Simulation summary

Compound  System  Functional  Remark  Result
Al substituting for Si at the coincidence interface of C54 TiSi2(001) with Ta-terminated WC-type TaN(0001)  substituting on the most open Si site, one solute atom per 1.38 nm², matched at 7:19 surface cells, rotated by 4.2°, TaN strained by -1.2% and -1.8%, with a the shortest axis and c the longest  r²SCAN  not checked against measurements; an idealized interface, with no sites tried inside the TaN; the host has moments that may be an artifact  energy of the segregated solute minus that of the solute on a substitutional site in bulk TiSi2 -0.28 eV
Cl substituting for Si at the coincidence interface of C54 TiSi2(001) with N-terminated TiN(111)  one solute atom per 1.38 nm², matched at 7:19 surface cells, rotated by 4.2°, TiN strained by -3.1% and -3.6%, with a the shortest axis and c the longest  r²SCAN  not checked against measurements; an idealized interface, with no sites tried inside the TiN; may depend strongly on the coverage  min E_seg vs. substitutional solute in bulk TiSi2 (E_seg < 0: segregation favored) -1.96 eV